Computed values

Calculations on ferroelectric LiNbO<sub>3</sub> in R3c, no. 161 with DFT-r2SCAN yield a position of the strongest infrared absorption band of 579 cm⁻¹, a band strength A of the most intense IR absorption of 2242 km/mol, a total IR intensity of 7701 km/mol and an ω<sub>LO</sub>,max of 864 cm⁻¹.